Computed values

compound, space group, system, theory, relative volume change [%]
MnCuZnAl, "P4mm, No. 99", pressure: 8 GPa, DFT-PBE, -5.827